α-cristobalite SiO2(101) with 4.9 single silanols per nm², reaction O-WCl4* + SiH4 → O-WHCl3* + SiH3Cl (ligand swap with a co-reactant; following O-H* + WCl5 → O-WCl4* + HCl; the grafted W is bonded to one O and one OH of the surface), 1.63 nm² cell
functional: transition-state theory on RPBE//r2SCAN+rVV10
remark: not checked against measurements
log10 of the rate in s⁻¹ per unoccupied site for gas-phase reactant at 1 Torr crossing the barrier at 100 °C: -6.6
log10 of the rate in s⁻¹ per unoccupied site for gas-phase reactant at 1 Torr crossing the barrier at 200 °C: -4.5
log10 of the rate in s⁻¹ per unoccupied site for gas-phase reactant at 1 Torr crossing the barrier at 300 °C: -3.1
log10 of the rate in s⁻¹ per unoccupied site for gas-phase reactant at 1 Torr crossing the barrier at 400 °C: -2.1

Cl/Si(110), reaction H(g) + Cl* → HCl(g) (abstraction by a radical) at a surface Si atom, 1.25 nm² surface cell
functional: transition-state theory on HSE06-D3(BJ)//r2SCAN+rVV10 with a CCSD(T) cluster correction
remark: r2SCAN+rVV10 missed its lab check on barriers; includes the strain of a crowded layer
log10 of the rate in s⁻¹ per unoccupied site for gas-phase reactant at 1 Torr crossing the barrier at 400 °C: 2.5
log10 of the rate in s⁻¹ per unoccupied site for gas-phase reactant at 1 Torr crossing the barrier at 600 °C: 3.3
log10 of the rate in s⁻¹ per unoccupied site for gas-phase reactant at 1 Torr crossing the barrier at 800 °C: 3.8
log10 of the rate in s⁻¹ per unoccupied site for gas-phase reactant at 1 Torr crossing the barrier at 1000 °C: 4.2

H-terminated Si(001)-(2×1), reaction SiCl2(g) + H* → SiHCl2* (insertion in a surface bond) at a surface Ge atom next to Ge, 2.36 nm² surface cell
functional: transition-state theory on RPBE//r2SCAN+rVV10
remark: not checked against measurements
log10 of the rate in s⁻¹ per unoccupied site for gas-phase reactant at 1 Torr crossing the barrier at 400 °C: -4.6
log10 of the rate in s⁻¹ per unoccupied site for gas-phase reactant at 1 Torr crossing the barrier at 600 °C: -3.1
log10 of the rate in s⁻¹ per unoccupied site for gas-phase reactant at 1 Torr crossing the barrier at 800 °C: -2.2
log10 of the rate in s⁻¹ per unoccupied site for gas-phase reactant at 1 Torr crossing the barrier at 1000 °C: -1.5

H-terminated Ge(110) (one H per surface Ge atom), etch step (*Ge)(*GeH)2GeH + MeOH(g) → (*Ge)(*GeH)2Ge(OCH3) + H2(g) (MeOH replacing H), 1.36 nm² surface cell
functional: transition-state theory on HSE06-D3(BJ)//r2SCAN+rVV10 with a ωB97M-V cluster correction
remark: r2SCAN+rVV10 missed its lab check on barriers
log10 of the forward rate per vacant site (s⁻¹) from the gas at a reactant partial pressure of 1 Torr and 25 °C: -25.5
log10 of the forward rate per vacant site (s⁻¹) from the gas at a reactant partial pressure of 1 Torr and 250 °C: -13.5
log10 of the forward rate per vacant site (s⁻¹) from the gas at a reactant partial pressure of 1 Torr and 600 °C: -7.0
base-10 logarithm of the first-order rate constant in s⁻¹ for reaction of the adsorbed reactant at 25 °C: -18.9
base-10 logarithm of the first-order rate constant in s⁻¹ for reaction of the adsorbed reactant at 250 °C: -5.8